DFT results

Crystal  Functional  Compression modulus [GPa]  experiment
chalcopyrite CdSiP2  revTPSS  79  bulk modulus 97 GPa (chalcopyrite)
Ti2GaN MAX phase  vdW-DF2  134  bulk modulus 189 GPa (anvil cell compression)